- Sr2ZrSnO6 (space group C2/m, #12): optB86b-vdW (remark: doubtful: it includes the strain energy of another functional's geometry) energy relative to the composition-weighted average of SrSnO3 and SrZrO3 in their Imma forms -17.35 meV atom⁻¹